Computed values

formula  space group  theory  ideal polarisation reversal field [MV/cm]
β-PbO  #57  a symmetry test for polarity (on r²SCAN+rVV10's structure)  0.0